Computed values

Formula, Case, Method, Remark, "Effect of solute on work of separation, per solute atom, Rice-Wang (positive = cohesion-enhancing, negative = embrittling), without solute rearrangement to other surface sites [eV]"
O at the Σ17(410)[001] STGB in fcc Cu, solute coverage of one atom per 0.79 nm², PBEsol, only its sign in r2SCAN was checked against measurements, -1.04
Ag-doped Σ7 (321)[-111] symmetric tilt grain boundary in bcc Mo, solute coverage of one atom per 0.93 nm², RPBE, only its sign in r2SCAN was checked against measurements, -0.65